First-principles data

## sapphire (aluminum oxide), Mg–C defect pair (Mg<sub>Al</sub>–C<sub>O</sub>), charge state 0, C1 symmetry
RPBE at r2SCAN's lattice results
carbon–oxygen bond distance in the defect center: 1.614 Å

## (-111)-oriented monoclinic ZrO<sub>2</sub> after surface hydroxylation (4.5 × 10¹⁴ OH/cm² in bridging sites), C atom (in C12H10Co2O6; bonded to O, C and 2 Co) of reacted dicobalt hexacarbonyl tert-butylacetylene (rearranged), coverage = 0.75/nm2
r2SCAN+rVV10 results
remark: other products may be lower
interatomic distance between bonded C and O atoms: 1.24 Å
internuclear distance of the carbon-carbon bond: 1.43 Å
smallest bond length d(C–Co): 1.94 Å
C-Co bond length (max): 2.20 Å
vertical position with respect to the top non-H surface atom prior to adsorption: 1.7 Å